Computed values

* interstitial O defect in the near-interface region of an amorphous HfO2/monolayer MoS2 stack, 3.7 Å from interface 2 in a-HfO2, coordinated by 1 Hf and 1 O in the +1 charge state and by 3 Hf in the -2 charge state: HSE06+D3(BJ) (remark: one site in one model; the defect moves or rebonds away from this site) net spin moment (charge state 0) 0.00 μB, length of the O atom's shortest bond, to Hf (charge state 0) 1.932 Å, intrinsic atomic orbital (IAO) charge of the O atom (charge state 0) -0.72 e
* O interstitial at the a-SiO2/a-InGaZnO4 interface, structural model 2, 6.3 Å into the amorphous InGaZnO4 from interface 2, bonded to 1 Ga + 1 In + 1 Zn at charge +2, bonded to 1 Ga + 1 In + 1 Zn at charge -2: DFT-HSE06 (remark: one site in one model) net spin moment (charge state +2) 0.00 μB, length of the O atom's shortest bond, to Ga (charge state +2) 1.831 Å, intrinsic atomic orbital (IAO) charge of the O atom (charge state +2) -1.01 e
* vacancy of B beside O on N's site in free-standing monolayer h-BN: DFT-HSE06 (remark: may be a broken-symmetry spin state; such sites, shapes and spins missed their lab check) net spin moment (charge 0) 0.0 μB
* regular Si-Si bond site with fluorine added near the interface between SiO2 and a (001)-oriented Si substrate (model 2), depth in Si = 1.9 Å, relative to interface 1: DFT-HSE06 (remark: one site in one model) net spin moment (charge state +1) 0.00 μB, length of the F atom's shortest bond, to Si (charge state +1) 1.768 Å, intrinsic atomic orbital (IAO) charge of the F atom (charge state +1) -0.46 e
* interstitial H near the interface of amorphous Al2O3 on SnO(001), 0.4 Å inside a-Al2O3 from interface 1, coordinated by 1 O (q = +1) or 1 Sn (q = -1): HSE06+D3(BJ) (remark: one site in one model; its depth differs with its charge) net spin moment (charge state -1) 0.00 μB, length of the H atom's shortest bond, to Sn (charge state -1) 1.857 Å, intrinsic atomic orbital (IAO) charge of the H atom (charge state -1) -0.24 e
* an O vacancy near the interface of amorphous La2O3 on amorphous SiO2, 0.1 Å into the amorphous SiO2 from interface 2, at a site bonded to 2 La + 1 Si: DFT-HSE06 (remark: one site in one model) net spin moment (charge state 0) 0.00 μB, shortest distance across the vacancy, Si-La (charge state 0) 3.29 Å
* an N dangling bond (backed by three Ga) with O in place of the N near the interface of Si3N4 on the polar faces of GaN, 1.1 Å into the GaN from interface 2, the N face, (000-1), of GaN against Si3N4: DFT-HSE06 (remark: one site in one model) net spin moment (charge state 0) 0.00 μB, length of the O atom's shortest bond, to Ga (charge state 0) 1.881 Å, intrinsic atomic orbital (IAO) charge of the O atom (charge state 0) -0.75 e
* Cu on In's site with added H near the interface of amorphous HfO2 on amorphous In2O3, 3.2 Å into the amorphous In2O3 from interface 1: DFT-HSE06 (remark: one site in one model; its depth differs with its charge) net spin moment (charge state +1) 0.00 μB
* As_Ga near the interface of Al2O3-capped, cation-terminated In0.5Ga0.5As(001), IF 1, upper cation-terminated (001) In0.5Ga0.5As face against Al2O3, depth 3.1 Å in In0.5Ga0.5As, NN: 4 As: DFT-HSE06 (remark: one site in one model; the defect moves or rebonds away from this site) net spin moment (charge state 0) 0.00 μB, length of the As atom's shortest bond, to As (charge state 0) 2.431 Å, intrinsic atomic orbital (IAO) charge of the As atom (charge state 0) 0.02 e
* oxygen-vacancy–hydrogen complex near the interface of o-Hf0.5Zr0.5O2(100) grown on a-SiO2, within orthorhombic-phase Hf0.5Zr0.5O2 at a distance of 1.8 Å from interface 2: DFT-HSE06 (remark: one site in one model) net spin moment (charge state -1) 0.00 μB, length of the H atom's shortest bond, to Zr (charge state -1) 2.053 Å, intrinsic atomic orbital (IAO) charge of the H atom (charge state -1) -0.24 e
* interstitial C near the interface of SiO2 on 4H-SiC(11-20), 6.3 Å into the 4H-SiC from interface 2, bonded to 1 C + 2 Si at charge +2, bonded to 1 C + 3 Si at charge -2: DFT-HSE06 (remark: one site in one model) net spin moment (charge state -1) 1 μB, length of the C atom's shortest bond, to C (charge state -1) 1.413 Å, intrinsic atomic orbital (IAO) charge of the C atom (charge state -1) -0.70 e, largest Hirshfeld spin of one atom, on C (charge state -1) 0.37 μB
* In interstitial near the amorphous HfO2/amorphous InGaZn4O7 interface, 2.7 Å into the amorphous HfO2 from interface 1, bonded to 5 O at charge +3, bonded to 2 Hf + 3 O at charge +1: DFT-HSE06 (remark: one site in one model) net spin moment (charge state +1) 0.00 μB, length of the In atom's shortest bond, to O (charge state +1) 2.134 Å, intrinsic atomic orbital (IAO) charge of the In atom (charge state +1) 0.42 e
* O vacancy near the interface of Hf0.5Zr0.5O2 on SiO2 on Si(001), 2.7 Å into the amorphous SiO2 from interface 2, the first interface of SiO2 with Hf0.5Zr0.5O2, at a site bonded to 2 Si: DFT-HSE06 (remark: one site in one model) net spin moment (charge state 0) 0.00 μB, shortest distance across the vacancy, Si-Si (charge state 0) 2.41 Å
* one H atom on free-standing monolayer h-BN with a four-atom hole (one B and its three neighbours), where it lands: rev-vdW-DF2 on r²SCAN+rVV10 geometries (remark: bonds of the sheet break open) net spin moment 1 μB
* interstitial Ni in 42% H a-SiC:H, charge -1 e, most stable site in each amorphous cell, cell-averaged: DFT-r2SCAN (remark: the glass is a bond-switching model) net spin moment 1 μB
* N-on-O substitution close to the Al2O3/GaN(0001) heterointerface, a-Al2O3/GaN(000-1) N-face, interface 2, 1.1 Å into the a-Al2O3, site bonded to 3 Al: DFT-HSE06 (remark: one site in one model) net spin moment (charge state 0) 1 μB, length of the N atom's shortest bond, to Al (charge state 0) 1.848 Å, intrinsic atomic orbital (IAO) charge of the N atom (charge state 0) -0.75 e, largest Hirshfeld spin of one atom, on N (charge state 0) 0.72 μB
* Ga on Si's site near the interface of pseudomorphic Si0.75Ge0.25 on Si(001), 2.0 Å on the Si side of interface 1, site bonded to 4 Si atoms: DFT-HSE06 (remark: one site in one model) net spin moment (charge state -1) 0.00 μB, length of the Ga atom's shortest bond, to Si (charge state -1) 2.384 Å, intrinsic atomic orbital (IAO) charge of the Ga atom (charge state -1) -0.26 e
* Si_Se in free-standing monolayer penta-PdSe2: DFT-HSE06 (remark: such sites, shapes and spins missed their lab check) net spin moment (charge 0) 0.0 μB, distance from the Si atom to its nearest neighbour, Se (charge 0) 2.26 Å, Bader charge of the Si atom (charge 0) 1.41 e, net spin moment (charge -1) 1 μB, distance from the Si atom to its nearest neighbour, Pd (charge -1) 2.31 Å, Bader charge of the Si atom (charge -1) 1.10 e
* N-on-O substitution near the SiO2/polar Al0.25Ga0.75N interfaces, a-SiO2/Al0.25Ga0.75N(000-1) N-face, interface 2, 2.5 Å into the a-SiO2, site bonded to 2 Si: DFT-HSE06 (remark: one site in one model) net spin moment (charge state +2) 1 μB, length of the N atom's shortest bond, to O (charge state +2) 1.314 Å, intrinsic atomic orbital (IAO) charge of the N atom (charge state +2) -0.25 e, largest Hirshfeld spin of one atom, on N (charge state +2) 0.57 μB
* single Cl atom on free-standing monolayer 1H-MoS2 with two S vacancies, one per face, as close together as possible, at the transition state for permeation: rev-vdW-DF2 on r²SCAN+rVV10 geometries (remark: bonds of the sheet break open) net spin moment 1 μB, size of the largest atomic moment that opposes the main one (in its PAW sphere) 0.28 μB, size of the largest atomic moment (in its PAW sphere) 0.51 μB
* nitrogen vacancy near the interface of (0001)-oriented Al0.25Ga0.75N with Al2O3, interface 2: N-polar Al0.25Ga0.75N(000-1) against Al2O3, site 3.5 Å into Al0.25Ga0.75N with 4 Ga neighbours: DFT-HSE06 (remark: one site in one model) net spin moment (charge state -1) 0.00 μB, shortest distance across the vacancy, Ga-Ga (charge state -1) 2.68 Å
* O interstitial near the amorphous HfO2/amorphous SiO2 interface, 6.0 Å inside a-HfO2 from interface 1, coordinated by 2 O (q = +2) or 3 Hf (q = -2): DFT-HSE06 (remark: one site in one model; the defect moves or rebonds away from this site; its depth differs with its charge) net spin moment (charge state -1) 1 μB, length of the O atom's shortest bond, to Hf (charge state -1) 2.022 Å, intrinsic atomic orbital (IAO) charge of the O atom (charge state -1) -0.73 e, largest Hirshfeld spin of one atom, on O (charge state -1) 0.78 μB
* Zr_S in free-standing monolayer 2H-WS2: DFT-HSE06 (remark: such sites, shapes and spins missed their lab check) net spin moment (charge +1) 1 μB, distance from the Zr atom to its nearest neighbour, S (charge +1) 2.67 Å, Bader charge of the Zr atom (charge +1) 1.42 e, net spin moment (charge 0) 0.0 μB, distance from the Zr atom to its nearest neighbour, W (charge 0) 2.74 Å, Bader charge of the Zr atom (charge 0) 1.34 e
* S-decorated V_O near the interface of HfO2/SiO2/Si(001), 0.1 Å into the amorphous SiO2 from interface 1, the upper (001) face of silicon against SiO2: DFT-HSE06 (remark: one site in one model; the defect moves or rebonds away from this site) net spin moment (charge state +1) 1 μB, length of the S atom's shortest bond, to Si (charge state +1) 2.115 Å, intrinsic atomic orbital (IAO) charge of the S atom (charge state +1) -0.41 e, largest Hirshfeld spin of one atom, on Si (charge state +1) 0.58 μB
* S on O's site near the interface of amorphous SiO2 on monolayer MoS2, 4.1 Å into the amorphous SiO2 from interface 2, at a site bonded to 2 Si: HSE06+D3(BJ) (remark: one site in one model) net spin moment (charge state 0) 0.00 μB, length of the S atom's shortest bond, to Si (charge state 0) 2.121 Å, intrinsic atomic orbital (IAO) charge of the S atom (charge state 0) -0.48 e
* interstitial hydrogen near the interface of a HfO2 layer on Ga-terminated GaAs(001), 5.4 Å into the GaAs from interface 2, the lower cation-terminated (001) face of GaAs against HfO2, bonded to 1 As + 1 Ga at charge +1, bonded to 1 Ga at charge -1: DFT-HSE06 (remark: one site in one model) net spin moment (charge state 0) 1 μB, length of the H atom's shortest bond, to Ga (charge state 0) 1.675 Å, intrinsic atomic orbital (IAO) charge of the H atom (charge state 0) -0.07 e, largest Hirshfeld spin of one atom, on As (charge state 0) 0.34 μB
* a Ge vacancy near the interface of SiO2 on Si0.75Ge0.25(001) strained to Si, 6.1 Å into the Si0.75Ge0.25 from interface 2, at a site bonded to 1 Ge + 3 Si: DFT-HSE06 (remark: one site in one model) net spin moment (charge state 0) 0.00 μB, shortest distance across the vacancy, Si-Ge (charge state 0) 2.84 Å
* Si dangling bond (backed by one Ge, one O and one Si) with added F near the interface of SiO2 on Si0.5Ge0.5(001) strained to Si, z = 0.7 Å into Si0.5Ge0.5, with z = 0 at interface 2: DFT-HSE06 (remark: one site in one model) net spin moment (charge state 0) 0.00 μB, length of the F atom's shortest bond, to Si (charge state 0) 1.594 Å, intrinsic atomic orbital (IAO) charge of the F atom (charge state 0) -0.54 e
* O vacancy with added H and Cl near the interface of Si4O5N2 on Si(001), 0.3 Å into the a-Si4O5N2 from interface 1: DFT-HSE06 (remark: one site in one model; its depth differs with its charge) net spin moment (charge state 0) 0.00 μB
* interstitial Cu near the interface of SiO2 on Si3N4, 0.5 Å into the amorphous SiO2 from interface 2, bonded to 2 N + 2 O at charge +2, bonded to 1 N + 1 O + 2 Si at charge -1: DFT-HSE06 (remark: one site in one model) net spin moment (charge state -1) 0.00 μB, length of the Cu atom's shortest bond, to Si (charge state -1) 2.238 Å, intrinsic atomic orbital (IAO) charge of the Cu atom (charge state -1) 0.51 e
* interstitial H near the interface of amorphous Al2O3 on ZnO(11-20), 1.9 Å into the amorphous Al2O3 from interface 1, bonded to 1 O at charge +1, bonded to 1 Al at charge -1: DFT-HSE06 (remark: one site in one model) net spin moment (charge state 0) 1 μB, intrinsic atomic orbital (IAO) charge of the H atom (charge state 0) 0.01 e, largest Hirshfeld spin of one atom, on H (charge state 0) 0.41 μB
* oxygen vacancy close to the interface between amorphous SiO2 and (010) β-Ga2O3, a-SiO2 side, 4.3 Å from interface 1, site with 2 Si nearest neighbors: DFT-HSE06 (remark: one site in one model) net spin moment (charge state +1) 1 μB, shortest distance across the vacancy, Si-Si (charge state +1) 2.74 Å, largest Hirshfeld spin of one atom, on Si (charge state +1) 0.32 μB